Computed values

orthorhombic Zn2AlO2N (Cmc21, No. 36)
functional: r²SCAN
electron mass (along a): 0.28 m_e
electron mass (along c): 0.29 m_e
electron mass (along b): 0.29 m_e

Ag2Mn3V3O12 (C2/c)
functional: r²SCAN+U
electron mass (at 2° from a): 2.9 m_e
electron mass (at 2° from the normal to the ab plane): 11 m_e
electron mass (along b): 43 m_e

KBe2AlF8 (R-3m)
functional: r²SCAN
electron mass (in the ab plane): 0.66 m_e
electron mass (along c): 0.63 m_e

monoclinic K2SrMgBr6 (P21/c, No. 14)
functional: r²SCAN+rVV10
electron mass (along b): 0.33 m_e
electron mass (at 26° from the normal to the bc plane): 0.35 m_e
electron mass (at 7° from [10−1]): 0.36 m_e